Crystal & Case & Method & Remark & Interfacial Zn–N contact density (Zn in the film, N in the electrode) [per nm²] & d$_{min}$(Zn_film–N_electrode) [Å] & Mean interfacial bond length between film Zn and electrode N [Å] & Interfacial Zn–W contact density (Zn in the film, W in the electrode) [per nm²] & d$_{min}$(Zn_film–W_electrode) [Å] & Mean interfacial bond length between film Zn and electrode W [Å] \\
\hline
wurtzite ZnO(0001) capacitor with N-terminated WN(0001) electrodes under short-circuit boundary conditions & 8 cation planes thick, NiAs-type WN strained to fit the film, abrupt single-domain model, at the interface that the polarization points toward & r²SCAN+rVV10 & not checked against measurements; an electrode reconstructed & 11.1 & 2.06 & 2.07 & 11.1 & 3.26 & 3.30 \\